Computed values

[HISS] monoclinic HfO2 in P21/c, Zr on Hf's site next to a vacancy of O, on the O site with 3 Hf neighbours at a mean 2.08 Å, net spin 1 μB at charge +1 and 0 μB at charge 0, in a metastable form at charge 0 (remark: such values missed their lab check): vertical transition energy for radiative electron capture, initial charge state +1 = 0.79 eV, vertical electron photoionization energy of the defect in charge state 0 = 2.93 eV